[MACE-MPA-0 (machine-learned potential)] HfO₄Ta (P2₁/c): energy of formation = -3.19 eV/atom
[PET-OMat-S (machine-learned potential)] Ti3Pd4NiSi8 (Pm): shear modulus (Hill average) = 40.29 GPa, Young's modulus (Hill average) = 110.4 GPa, Poisson's ratio (Hill average) = 0.370, longitudinal speed of sound in a polycrystal = 5.681 km/s, transverse speed of sound in a polycrystal = 2.582 km/s, elastic Debye temperature = 354.2 K
[r²SCAN+rVV10] HfO₆Sc₂Sr (Imm2), ε_biax = +1.5% in the (001) plane: mean electron mass = 1.43 m_e
[PBEsol] SiTi (Cmmm), uniaxial strain ∥ [001]: +1.6%: volume = 14.2 Å³/atom
[PBEsol] Ba2TiSnO6 (P4/mmm), -2% biaxial strain in the (110) plane: mean electron mass = 0.40 m_e
[PBEsol] Ga₂MgO₄ (R3m) (remark: doubtful: it includes the strain energy of another functional's geometry): energy relative to the Imma structure = 21.25 meV/atom
[r2SCAN] C₂SiZr (P3m1), (0001)-plane biaxial strain: +1.6%, cell clamped out of plane: hole mass (harmonic mean over directions) = 1.440 m_e, energy relative to the unstrained cell = 7.825 meV/atom, mean in-plane stress, positive in tension = 5.679 GPa
[PET-OMat-S+D3(BJ) (machine-learned potential)] S₅Sc₂Zn₂ (P3̄m1): shear modulus (Hill average) = 30.72 GPa, Young's modulus (Hill average) = 77.66 GPa, elastic constant C11 = 124.0 GPa, elastic constant C12 = 40.17 GPa, elastic constant C13 = 23.65 GPa, elastic constant C33 = 84.10 GPa
[PBE] BaCaO₆Ti₂ (P4/mmm), ε_biax = +3% in the (110) plane (remark: doubtful): hole mass (harmonic mean over directions) = 1.246 m_e
[PBEsol] AlIn₂P₂Sb (P3m1): density of states within about 0.2 eV of the Fermi level = 0.060 states/eV per atom
[LAK] YInN2 (R-3m): volume = 14.0 Å³/atom
[PBEsol] CoFe₂Ni (Pmm2): energy of formation = 0.01 eV/atom
[SevenNet-l3i5 (machine-learned potential)] AuCdSn₂ (P6̄m2), uniaxial strain ∥ [112̄0]: -2.4%: energy relative to the unstrained cell = 0.746 meV/atom, uniaxial stress, positive in tension = -0.394 GPa
[PET-MAD-S 1.6 (machine-learned potential)] Mg₆SSe₅ (P3m1): shear modulus (Hill average) = 17.47 GPa, Young's modulus (Hill average) = 46.81 GPa, elastic constant C11 = 74.79 GPa, elastic constant C12 = 38.13 GPa, elastic constant C13 = 35.09 GPa, elastic constant C33 = 73.16 GPa
[LDA] ZnGeN2 (P21/c): mean electron mass = 0.22 m_e
[MACE-MPA-0+D3(BJ) (machine-learned potential)] BrCl₂K₃ (P6̄m2), P6̄m2 configuration, 25% heteroatomic pairs: energy relative to the P-6m2 order with 38% unlike pairs = -0.440 meV/atom